crystal, space group, method, result
monoclinic K4B10O19H4, "C2/c, No. 15", r2SCAN shifted to the HSE06 gap, refractive index in the long-wavelength limit 1.53; high-frequency dielectric constant 2.33; refractive index at a wavelength of 589 nm 1.54; long-wavelength birefringence 0.042; 589 nm birefringence 0.043; Abbe number 87
trigonal BaCsSbF6, "P3, No. 143", r2SCAN shifted to the HSE06 gap, refractive index in the long-wavelength limit 1.63; high-frequency dielectric constant 2.66; refractive index at a wavelength of 589 nm 1.65; long-wavelength birefringence 0.033; 589 nm birefringence 0.037; Abbe number 49
triclinic C20H12Cl2N2Pd, "P-1, No. 2", r2SCAN+rVV10 shifted to the HSE06 gap, refractive index in the long-wavelength limit 2.03; high-frequency dielectric constant 4.14; refractive index at a wavelength of 589 nm 2.21; long-wavelength birefringence 0.626; 589 nm birefringence 0.826; Abbe number 6.0
triclinic C13H32Br2N2O2, "P1, No. 1", r2SCAN+rVV10 shifted to the HSE06 gap, refractive index in the long-wavelength limit 1.61; high-frequency dielectric constant 2.59; refractive index at a wavelength of 589 nm 1.63; long-wavelength birefringence 0.016; 589 nm birefringence 0.017; Abbe number 53
triclinic PuAgH2Cl8, "P-1, No. 2", r2SCAN+rVV10 shifted to the HSE06 gap, refractive index in the long-wavelength limit 2.08; high-frequency dielectric constant 4.33; refractive index at a wavelength of 589 nm 1.82; long-wavelength birefringence 0.459; 589 nm birefringence 1.247; optical absorption edge at 1 μm⁻¹ (direct transitions only) 1.44 eV
monoclinic ordered Cs0.25Rb0.5K0.25I, "P2/m, No. 10", r2SCAN+rVV10 shifted to the HSE06 gap, refractive index in the long-wavelength limit 1.70; high-frequency dielectric constant 2.90; refractive index at a wavelength of 589 nm 1.74; long-wavelength birefringence 0.002; 589 nm birefringence 0.002; Abbe number 27
triclinic Ti3AlCa4Si4O19F, "P-1, No. 2", r2SCAN shifted to the HSE06 gap, refractive index in the long-wavelength limit 1.87; high-frequency dielectric constant 3.50; refractive index at a wavelength of 589 nm 1.91; long-wavelength birefringence 0.121; 589 nm birefringence 0.140; Abbe number 30
cubic yttrium indium gallium oxide (Y3In2Ga3O12), "Ia-3d, No. 230", r2SCAN shifted to the HSE06 gap, refractive index in the long-wavelength limit 1.90; high-frequency dielectric constant 3.61; refractive index at a wavelength of 589 nm 1.93; Abbe number 42; optical absorption edge at 1 μm⁻¹ (direct transitions only) 4.94 eV; theoretical absorption onset relative to the band gap 0.38 eV
CsGdZnTe2Se, Cmcm, r2SCAN+rVV10 shifted to the HSE06 gap, refractive index in the long-wavelength limit 2.51; high-frequency dielectric constant 6.28; refractive index at a wavelength of 589 nm 2.81; long-wavelength birefringence 0.119; 589 nm birefringence 0.327; optical absorption edge at 1 μm⁻¹ (direct transitions only) 2.24 eV
monoclinic Sr2FeCO3F5, "P21/c, No. 14", r2SCAN+U shifted to the HSE06 gap, refractive index in the long-wavelength limit 1.58; high-frequency dielectric constant 2.48; refractive index at a wavelength of 589 nm 1.59; long-wavelength birefringence 0.103; 589 nm birefringence 0.114; Abbe number 49
monoclinic rubidium lanthanum yttrium sulfide (Rb2LaYS4), "P2/m, No. 10", r2SCAN+rVV10 shifted to the HSE06 gap, refractive index in the long-wavelength limit 2.13; high-frequency dielectric constant 4.54; refractive index at a wavelength of 589 nm 2.23; long-wavelength birefringence 0.095; 589 nm birefringence 0.119; Abbe number 15
orthorhombic francium sulfide (Fr2S3), "Cmc21, No. 36", r2SCAN+rVV10 shifted to the HSE06 gap, refractive index in the long-wavelength limit 2.00; high-frequency dielectric constant 4.01; refractive index at a wavelength of 589 nm 2.09; long-wavelength birefringence 0.242; 589 nm birefringence 0.284; optical absorption edge at 1 μm⁻¹ (direct transitions only) 2.59 eV